First-principles data

SCAN run on Ge₂SbGaTe₅ (#156), P3m1 order with 30% unlike pairs (remark: doubtful: it includes the strain energy of another functional's geometry) finished: formation enthalpy = -0.05 eV per atom
SCAN run on CdNbSb₂ (#156) (remark: doubtful: it includes the strain energy of another functional's geometry) finished: formation enthalpy = 0.29 eV per atom
r2SCAN+rVV10 run on GaAl5P3As3 (P3m1) (remark: doubtful: it includes the strain energy of another functional's geometry) finished: formation enthalpy = -0.62 eV per atom
vdW-DF-C09 run on Ti3CrN4 (Pm-3m) finished: formation enthalpy = -1.95 eV per atom
DFT-PBE run on Ca2VGeO6 (P4/mmm) finished: formation enthalpy = -2.39 eV per atom
DFT-PBEsol run on MnGeO₃ (#161) (remark: doubtful: it includes the strain energy of another functional's geometry) finished: formation enthalpy = -1.52 eV per atom
DFT-r2SCAN run on LaPdFeGe2 (F222) (remark: doubtful: it includes the strain energy of another functional's geometry) finished: formation enthalpy = -0.67 eV per atom
SCAN run on Zr₂HfCN₂ (#139) (remark: doubtful: it includes the strain energy of another functional's geometry) finished: formation enthalpy = -1.74 eV per atom
MACE-MPA-0+D3(BJ) (machine-learned potential) run on KBiHfTiO6 (F-43m) finished: formation enthalpy = -2.68 eV per atom
PBE+U run on Mn4CrGaO7 (P63/mmc) finished: formation enthalpy = -2.04 eV per atom
DFT-PBEsol run on LaSc₂AlO₆ (#31) finished: formation enthalpy = -3.31 eV per atom
DFT (LDA) run on antifluorite Mg2Ge (Fm-3m) finished: formation enthalpy = -0.31 eV per atom [measured: formation enthalpy = -115 kJ/mol (298 K, derived from thermodynamic data)]